DFT results

r²SCAN+rVV10//rev-vdW-DF2 gives SiH₂I₂(ads) on Si-terminated t-WSi₂(112) (O precoverage = 12.9 nm⁻²) (lateral cell area: 1.24 nm²) (remark: the same calculation in rev-vdW-DF2 missed its lab check on clean surfaces; the surface itself rearranges; it may split as it lands; may include a further rebuilding of the surface; it binds differently on the clean surface) a change in adsorption energy from the clean surface (positive if weaker) of -0.20 eV.

r²SCAN+rVV10//rev-vdW-DF2 gives CH3C(CH2)CH3 adsorbed on Al-terminated θ-CuAl2(001) precovered with 2.7 (Cp) per nm² (lateral cell area: 1.83 nm²) (remark: the same calculation in rev-vdW-DF2 missed its lab check on clean surfaces; the clean surface's cell may differ in width; it binds differently on the clean surface) a change in adsorption energy from the clean surface (positive if weaker) of 0.55 eV.

rev-vdW-DF2 gives NH₃ on Rh(111) with 2.5 Me-amd nm⁻² preadsorbed (1.57 nm² cell, Me-amd: N,N'-dimethylacetamidinate) (remark: this method missed its lab check on clean surfaces; the clean surface's cell may differ in width) a change in adsorption energy from the clean surface (positive if weaker) of 0.30 eV.

optB88-vdW//rev-vdW-DF2 predicts that BH2 adsorbed on Ir(111) precovered with 1.9 hfac per nm² (1.61 nm² cell, hfac: hexafluoroacetylacetonate) (remark: the same calculation in rev-vdW-DF2 missed its lab check on clean surfaces; the clean surface's cell may differ in width) has a change in adsorption energy from the clean surface (positive if weaker) of 0.07 eV.

RPBE//rev-vdW-DF2 gives CH₃CH(CH₃)OH on Ru(0001) with 3.1 Me-amd nm⁻² preadsorbed (1.59 nm² cell, Me-amd: N,N'-dimethylacetamidinate) (remark: the same calculation in rev-vdW-DF2 missed its lab check on clean surfaces; the clean surface's cell may differ in width; it binds differently on the clean surface) a change in adsorption energy from the clean surface (positive if weaker) of 0.24 eV.

r²SCAN+rVV10//rev-vdW-DF2 gives SiH₃CH₃(ads) on TiSi₂(111) (C54 phase, Si-terminated, precovered with C₆H₆ at 1.7 × 10¹⁴ cm⁻²) (lateral cell area: 1.82 nm²) (remark: the same calculation in rev-vdW-DF2 missed its lab check on clean surfaces; an adsorbed state may be short-lived; the clean surface's cell may differ in width; it binds differently on the clean surface) a change in adsorption energy from the clean surface (positive if weaker) of -0.04 eV.

r²SCAN+rVV10//rev-vdW-DF2 predicts that a TiCl₄ adsorbate on Al-terminated Al₃Ti(110) bearing 10.0 Cl atoms nm⁻² (lateral cell area: 1.4 nm²) (remark: the same calculation in rev-vdW-DF2 missed its lab check on clean surfaces; the surface itself rearranges; an adsorbed state may be short-lived; the layer has a lower arrangement that the search missed; may include a further rebuilding of the surface; it binds differently on the clean surface) has a change in adsorption energy from the clean surface (positive if weaker) of 2.06 eV.

rev-vdW-DF2 gives dmap adsorbed on Ni/Si-terminated NiSi(111) precovered with 13.0 Si per nm² (1.54 nm² cell, dmap: 1-dimethylamino-2-propoxide) (remark: this method missed its lab check on clean surfaces; the search may have missed a lower arrangement of the layer; the clean surface's cell may differ in width) a change in adsorption energy from the clean surface (positive if weaker) of 0.42 eV.